First-principles data

Task: estimate the DSH result for B4PAsSb2 in R3m.
Answer: calculated minimum vertical band gap 1.998 eV